Computed values

[r2SCAN+U] NaSn2MoF8 (P-1): net spin moment = 0.25 μ_B/atom
[r²SCAN] Ni3VSeS3 (R3m): net spin moment = 0.37 μ_B/atom
[r²SCAN] MgTa3Ru4 (Pmmm): net spin moment = 0.01 μ_B/atom
[r2SCAN+U] Ce2I3Cl3 (P-6): net spin moment = 0.25 μ_B/atom
[r2SCAN+U] Mn3SiO4F2 (Pnma): net spin moment = 0.00 μ_B/atom
[r²SCAN] Sc4CoZn (F-43m): net spin moment = 0.00 μ_B/atom
[r2SCAN+U] TlBe2WF8 (R-3): net spin moment = 0.25 μ_B/atom
[r²SCAN] TiMn3Pd12 (P4/mmm): net spin moment = 0.00 μ_B/atom
[r²SCAN] Ti3RhZn2 (P4mm): net spin moment = 0.00 μ_B/atom
[r2SCAN+U] Mg2MnSbO6 (P21/m): net spin moment = 0.00 μ_B/atom
[r²SCAN] V3Mo2Fe (P4/mmm): net spin moment = 0.00 μ_B/atom
[r2SCAN+U] Cu2Fe3Sn(PO4)6 (P1): net spin moment = 0.06 μ_B/atom
[r²SCAN] V3Rh3Pt2 (Pmmm): net spin moment = 0.00 μ_B/atom
[r2SCAN+U] Fe2(TeO3)3 (Pnma): net spin moment = 0.00 μ_B/atom
[r²SCAN] Np(PO4)Cl (C2/m): net spin moment = 0.00 μ_B/atom
[r²SCAN] La2CuPtO6 (P21/c): net spin moment = 0.10 μ_B/atom
[r2SCAN+U+rVV10] LiMnIn2Br5 (Cmc21): net spin moment = 0.00 μ_B/atom
[r2SCAN+U] CaInUCl6 (P-31c): net spin moment = 0.33 μ_B/atom
[r2SCAN+U+rVV10] C6H4CuN2O10 (C2/c): net spin moment = 0.04 μ_B/atom
[r²SCAN] Cr2Pd4Pt3 (C2/m): net spin moment = 0.00 μ_B/atom
[r2SCAN+U] NiRhAsO6 (P-31c): net spin moment = 0.00 μ_B/atom
[r²SCAN] Ti6MnBi2 (P-62m): net spin moment = 0.00 μ_B/atom
[r²SCAN] Ba3Ga2Al4 (P-6m2): net spin moment = 0.01 μ_B/atom
[r²SCAN] La3MnAl3Ge2 (P-62m): net spin moment = 0.00 μ_B/atom